First-principles data

elementary step CH4* → CH3* + H* on the Al-terminated (110) surface of γ-TiAl / harmonic transition-state theory on rev-vdW-DF2 (remark: this method missed its lab check on barriers; a lower minimum than the products' lies just after the saddle) / log10 kb (s⁻¹ per site, unit coverages) at 300 °C: 0.6
*AlHBr → *AlH + *Br over Mo(110) / harmonic transition-state theory on rev-vdW-DF2 (remark: this method missed its lab check on barriers; no saddle, as the path falls straight to the products) / log10 kb (s⁻¹ per site, unit coverages) at 300 °C: 9.7
splitting of surface-bound OH into adsorbed hydrogen and oxygen atoms on Al-terminated Al3Ta(110) / harmonic transition-state theory on RPBE//rev-vdW-DF2 (remark: a lower minimum than the products' lies just after the saddle) / log10 kb (s⁻¹ per site, unit coverages) at 300 °C: 5.8
reaction NbCp(CO)3* → NbCp(CO)2* + CO* on Si-terminated NbSi2(10-12) / harmonic transition-state theory on r2SCAN+rVV10//rev-vdW-DF2 (remark: the same calculation in rev-vdW-DF2 missed its lab check on barriers; the barrier may be too low, as DFT didn't follow the whole path; the barrier may be far too high, as the path may not begin at the reactant's lowest pose; an earlier saddle may be higher) / log10 kb (s⁻¹ per site, unit coverages) at 300 °C: 3.2
Co(PF2)* → Co* + PF2* step on aluminum/cobalt-terminated CoAl(110) / harmonic transition-state theory on r2SCAN+rVV10//rev-vdW-DF2 (remark: the same calculation in rev-vdW-DF2 missed its lab check on barriers; the energy of spin polarization is rev-vdW-DF2's; the program warned about an electronic state; may be too high, as its change with spin is borrowed; the slab's lower magnetic state isn't used) / log10 kb (s⁻¹ per site, unit coverages) at 300 °C: 6.0
reaction H2* + Br* → HBr* + H* on N-terminated ε-TaN(10-11) / harmonic transition-state theory on r2SCAN+rVV10//rev-vdW-DF2 (remark: the same calculation in rev-vdW-DF2 missed its lab check on barriers; the barrier may be too low, as DFT didn't follow the whole path; a reactant or product has no intact minimum) / log10 kb (s⁻¹ per site, unit coverages) at 300 °C: 2.4
acac loss from adsorbed SiH3OC(CH3)(CHC(CH3)(O)), giving acac* + SiH3*, on Co/Si-terminated CoSi2(110), acac: acetylacetonate / harmonic transition-state theory on rev-vdW-DF2 (remark: this method missed its lab check on barriers; it probably has a faster way to split) / log10 kb (s⁻¹ per site, unit coverages) at 300 °C: -1.4 / log10 of the reaction probability per gas-surface collision at 300 °C: 0.0
reaction cyclo[CH2CH2CH2CHCHCH]* → chd* + H* on Si-terminated C49-TiSi2(021) (axes a < c < b), chd: 1,3-cyclohexadiene / harmonic transition-state theory on r2SCAN+rVV10//rev-vdW-DF2 (remark: the same calculation in rev-vdW-DF2 missed its lab check on barriers) / log10 kb (s⁻¹ per site, unit coverages) at 300 °C: 3.7
reaction Al(CH3)3Cl* + TiCpCl2* → Ti(CH3)CpCl2* + Al(CH3)2Cl* on Al-terminated Al3Ti(110) / harmonic transition-state theory on rev-vdW-DF2 (remark: this method missed its lab check on barriers; an adsorbate has partly split; only an estimate, as no saddle converged) / log10 kb (s⁻¹ per site, unit coverages) at 300 °C: 3.9
elementary step SiCl3OC(CH3)(CHC(CH3)(O))* → SiCl2OC(CH3)(CHC(CH3)(O))* + Cl* over the Ni/Si-terminated NiSi(111) slab / harmonic transition-state theory on rev-vdW-DF2 (remark: this method missed its lab check on barriers; the surface itself rearranges; the saddle is mainly another motion than the bond's breaking) / log10 kb (s⁻¹ per site, unit coverages) at 300 °C: -9.1
loss of one Cl atom from adsorbed Si2Cl6 to the Co/Si-terminated CoSi(100) surface, leaving SiCl2SiCl3* and Cl* / harmonic transition-state theory on optB88-vdW//rev-vdW-DF2 (remark: the same calculation in rev-vdW-DF2 missed its lab check on barriers; an adsorbate has partly split) / log10 kb (s⁻¹ per site, unit coverages) at 300 °C: 5.6
step N2H4* + Cl* → NH2NH* + HCl* on Ru(0001) with a preadsorbed Cl coverage of 6.9 nm⁻², 1.02 nm² cell / harmonic transition-state theory on rev-vdW-DF2 (remark: this method missed its lab check on clean surfaces' barriers; an adsorbed state may be short-lived; the barrier may be too high, as the path starts above the reactants' lowest state) / log10 kb (s⁻¹ per site, unit coverages) at 300 °C: 10.0